Simulation summary

## ReTl₂OCl₅ (I4mm)
r²SCAN+rVV10 results
valence-band separation Ev1 − Ev2: 1.56 eV

## Pr₃NS₃ (Pnma)
r2SCAN meta-GGA results
valence-band separation Ev1 − Ev2: 0.00 eV

## TlCsGeF₆ (P312)
r2SCAN meta-GGA results
valence-band separation Ev1 − Ev2: 1.27 eV

## GeAs4Se7 (P-3m1)
r²SCAN+rVV10 results
valence-band separation Ev1 − Ev2: 0.13 eV

## RbLi3Te2 (C2/m)
r²SCAN+rVV10 results
valence-band separation Ev1 − Ev2: 0.10 eV

## SnCdNa₂Se₄ (I4̄)
r²SCAN+rVV10 results
valence-band separation Ev1 − Ev2: 0.34 eV

## C₆H₁₂N₅NaO₅ (P1̄)
r²SCAN+rVV10 results
valence-band separation Ev1 − Ev2: 0.25 eV

## vacancy-ordered double perovskite Rb2TiCl6 (Fm-3m)
r²SCAN+rVV10 results
valence-band separation Ev1 − Ev2: 0.00 eV

## SnTi₃O₈ (Immm)
r2SCAN meta-GGA results
valence-band separation Ev1 − Ev2: 0.51 eV

## SiPO₅H (C2/c)
r2SCAN meta-GGA results
valence-band separation Ev1 − Ev2: 0.41 eV

## Y₃CeK₃Se₈ (R3̄m)
r²SCAN+rVV10 results
valence-band separation Ev1 − Ev2: 0.00 eV

## Hf₂CuCs₃Te₁₀ (P1̄)
r²SCAN+rVV10 results
valence-band separation Ev1 − Ev2: 0.00 eV

## Ca₄Na₃RbBr₁₂ (Im3̄)
r²SCAN+rVV10 results
valence-band separation Ev1 − Ev2: 0.00 eV

## Tl2PtI4 (P4/mmm)
r²SCAN+rVV10 results
valence-band separation Ev1 − Ev2: 0.17 eV

## Ag2SnTe3 (Cmc21)
r²SCAN+rVV10 results
valence-band separation Ev1 − Ev2: 0.03 eV

## Tb4N2Te3 (Pnna)
r²SCAN+rVV10 results
valence-band separation Ev1 − Ev2: 0.16 eV

## ThB₂O₅ (C2/c)
r2SCAN meta-GGA results
valence-band separation Ev1 − Ev2: 0.00 eV

## CaCsICl₂ (P4/mmm)
r²SCAN+rVV10 results
valence-band separation Ev1 − Ev2: 0.00 eV

## C₁₄H₁₄N₂O₂S (P1̄)
r²SCAN+rVV10 results
valence-band separation Ev1 − Ev2: 0.03 eV

## Bi₂Mg₄FrSb (P4/mmm)
r²SCAN+rVV10 results
valence-band separation Ev1 − Ev2: 0.00 eV

## MgCa₂BaCl₈ (P2/m)
r²SCAN+rVV10 results
valence-band separation Ev1 − Ev2: 0.00 eV

## Na3BiCd2O6 (C2/m)
r2SCAN meta-GGA results
valence-band separation Ev1 − Ev2: 0.00 eV

## Ga₂AgNaCl₈ (P3̄)
r²SCAN+rVV10 results
valence-band separation Ev1 − Ev2: 0.00 eV

## C₁₄H₁₃N₃O (P2₁)
r²SCAN+rVV10 results
valence-band separation Ev1 − Ev2: 0.13 eV